{"compound": "NiSi2Ti(100)", "space_group": "Pmn2_1, orthorhombic", "system": "3.8 Å film", "method": "GGA-PBEsol", "work function [eV]": 4.59}